non-crystalline InGaZnO₄, O atom (bonded to 2 In, 1 Ga and 1 Zn; 2.98 Å from the defect) at an O vacancy holding one H (charge +1; as H on metal; the missing O was bonded to 2 Ga and 1 Zn; nearest metals Ga at 1.8 Å, Zn at 1.8 Å, Ga at 2.9 Å, Zn at 3.8 Å and Ga at 3.9 Å); HSE06 on r²SCAN geometries (remark: such values missed their lab check; a learned potential made the glass); C_Q(¹⁷O) 3.45 MHz
amorphous In-Zn oxide (In:Zn = 2:1), O atom (bonded to 2 In and 2 Zn; 3.95 Å from the defect) at an O vacancy holding one H (charge +1; as H on metal; the missing O was bonded to 2 In and 2 Zn; nearest metals In at 2.1 Å, Zn at 2.2 Å, Zn at 2.6 Å, In at 2.6 Å and Zn at 3.3 Å); r²SCAN (remark: such values missed their lab check; a learned potential made the glass); C_Q(¹⁷O) 1.98 MHz; EFG tensor asymmetry 0.76
amorphous In-Ga-Zn oxide (In:Ga:Zn = 3:1:2), O atom (bonded to 3 In and 1 Zn; 3.53 Å from the defect) at an O vacancy (charge +2; the missing O was bonded to 2 In, 1 Ga and 1 Zn; nearest metals In at 2.1 Å, In at 2.3 Å, Ga at 2.4 Å, Zn at 2.9 Å and Ga at 3.3 Å); HSE06 on r²SCAN geometries (remark: such values missed their lab check; a learned potential made the glass; includes a lasting rearrangement of the glass); C_Q(¹⁷O) 2.70 MHz
amorphous 4:2:3 indium-gallium-zinc oxide, O atom (neighbours Ga at 1.93 Å (which has 5 O), Zn at 1.93 Å (4 O), In at 2.13 Å (5 O); 3.11 Å from the defect) at an O vacancy holding two H (charge 0; as two H on metals; the missing O was bonded to 4 In; nearest metals In at 2.1 Å, In at 2.2 Å, In at 2.6 Å, In at 2.6 Å and In at 3.3 Å); LAK on r²SCAN geometries (remark: such values missed their lab check; a learned potential made the glass); C_Q(¹⁷O) 4.51 MHz; EFG tensor asymmetry 0.18
amorphous indium gallium oxide with an atomic In:Ga ratio of 2:1, O atom (neighbours Ga at 1.91 Å (which has 4 O), Ga at 1.95 Å (6 O), In at 2.15 Å (4 O); 2.25 Å from the defect) at an O vacancy holding one H (charge +1; as H on metal; the missing O was bonded to 2 In and 1 Ga; nearest metals Ga at 1.9 Å, In at 2.0 Å, In at 2.1 Å, Ga at 3.4 Å and In at 3.6 Å); LAK on r²SCAN geometries (remark: such values missed their lab check; a learned potential made the glass); C_Q(¹⁷O) 4.34 MHz; EFG tensor asymmetry 0.28
amorphous gallium zinc oxide with an atomic Ga:Zn ratio of 2:1, O atom (bonded to 2 Ga and 1 Zn; 3.79 Å from the defect) at interstitial H (charge +1; as a hydroxyl; nearest metals Ga at 2.4 Å, Ga at 2.5 Å, Zn at 2.8 Å, Zn at 2.9 Å and Zn at 3.3 Å); LAK on r²SCAN geometries (remark: such values missed their lab check; a learned potential made the glass; includes a lasting rearrangement of the glass; the sign means little, as η is near 1); C_Q(¹⁷O) 4.43 MHz
amorphous 1:1:2 indium-gallium-zinc oxide, O atom (bonded to 2 In and 2 Zn; 3.12 Å from the defect) at an O vacancy (charge +2; the missing O was bonded to 2 In and 2 Zn; nearest metals Zn at 2.0 Å, In at 2.4 Å, In at 2.4 Å, Zn at 3.0 Å and Ga at 3.4 Å); r²SCAN (remark: such values missed their lab check; a learned potential made the glass; includes a lasting rearrangement of the glass); C_Q(¹⁷O) -2.91 MHz; EFG tensor asymmetry 0.07
amorphous 5:1:6 indium-gallium-zinc oxide, O atom (bonded to 2 In and 2 Zn; 3.76 Å from the defect) at an O vacancy holding two H (charge +2; as one H on metal and a hydroxyl; the missing O was bonded to 1 In and 3 Zn; nearest metals Zn at 1.8 Å, In at 2.0 Å, Zn at 2.4 Å, Zn at 2.4 Å and In at 3.6 Å); r²SCAN (remark: such values missed their lab check; a learned potential made the glass; includes a lasting rearrangement of the glass); C_Q(¹⁷O) -2.71 MHz; EFG tensor asymmetry 0.29
amorphous In-Ga-Zn oxide (In:Ga:Zn = 2:1:1), O atom (bonded to 2 In, 1 Ga and 1 Zn; 3.38 Å from the defect) at interstitial H (charge -1; as a hydroxyl; nearest metals Ga at 2.3 Å, Zn at 2.5 Å, In at 2.7 Å, In at 2.8 Å and Zn at 2.8 Å); HSE06 on r²SCAN geometries (remark: such values missed their lab check; a learned potential made the glass; it may ionize in a larger cell; metals trap two of the electrons, and in HSE06 such forms are almost never as stable as charge +1; includes a lasting rearrangement of the glass); C_Q(¹⁷O) -3.54 MHz
amorphous In-Zn oxide (In:Zn = 1:3), O atom (bonded to 1 In and 3 Zn; 3.67 Å from the defect) at an O vacancy (charge +2; the missing O was bonded to 4 In; nearest metals In at 2.2 Å, In at 2.5 Å, In at 2.6 Å, In at 2.6 Å and Zn at 2.9 Å); LAK on r²SCAN geometries (remark: such values missed their lab check; a learned potential made the glass); C_Q(¹⁷O) -2.19 MHz
amorphous Ga-Zn oxide (Ga:Zn = 1:2), O atom (bonded to 4 Zn; 3.99 Å from the defect) at interstitial H (charge +1; as a hydroxyl; nearest metals Zn at 2.5 Å, Zn at 2.5 Å, Zn at 2.5 Å, Zn at 2.9 Å and Ga at 2.9 Å); r²SCAN (remark: such values missed their lab check; a learned potential made the glass); C_Q(¹⁷O) 2.72 MHz; EFG tensor asymmetry 0.34